Within r²SCAN+D4, the C18S2F10(001) surface (space group No. 2) is found to have a surface energy of 0.1 J m-2.
zincblende GaBi was studied in r²SCAN+rVV10, where its shear modulus of elasticity equals 24 GPa and its Young's modulus E equals 62 GPa.
Mn2Co3Si (space group No. 164) was studied in r²SCAN, where its atomic volume equals 11 Å³/atom.
Within HSE06, YMgIn (space group No. 189) is found to have a computed band-gap energy of 0.0 eV.
Within a learned potential, quasi-harmonic to first order, on a structure that the potential relaxed and DFT didn't, TaMoB2 (space group No. 38) is found to have a direction-averaged linear CTE at room temperature (MLIP) of 5.4 ppm/°C, an average coefficient of linear thermal expansion between 300 and 1000 K from a machine-learned interatomic potential of 6.5 ppm/°C, a Grüneisen γ (300 K, ML potential) of 1.71, a constant-volume temperature derivative of pressure at room temperature from a machine-learned force field of 4.90 MPa/K, an axial thermal expansivity along a at room temperature using a machine-learned force field of 4.7 ppm/°C and a linear thermal expansion coefficient along the b axis at room temperature from a machine-learned potential of 6.8 ppm/°C.
VTe5 (space group No. 63) was studied in r²SCAN, where its atomic volume equals 33 Å³/atom.
the Cs3Co2F9(100) surface (space group No. 15) was studied in r²SCAN, where its surface energy equals 0.1 J m-2.
Within r²SCAN+DMFT at 600 K, Cu6CrO8 (space group No. 225) is found to have a magnetic-ion PDOS normalized to the total DOS at the poorer DMFT gap edge (0 when the gap is absent or determined by a wide band) of 52 %.
Sc3Ni6Ge2 (space group No. 229) was studied in PBEsol+DMFT at 600 K with a fixed double counting, where its magnetic-ion PDOS normalized to the total DOS at the poorer DMFT gap edge (0 when the gap is absent or determined by a wide band) equals 0.00 %.
Tb5GeSi2 (space group No. 140) was studied in r²SCAN, where its incompressibility equals 66 GPa.
Within r²SCAN, As4Se4 (space group No. 14) is found to have a shear modulus of elasticity of 5 GPa and a Young's modulus E of 12 GPa. Experimentally, As4Se4 (amorphous) has a Young's modulus of 12.96 GPa.
Within HSE06, Ho2PdO4 (space group Cmce) (remark: 4f levels left out) is found to have a computed smallest direct gap of 2.07 eV and a computed SOC-corrected band gap of 1.96 eV.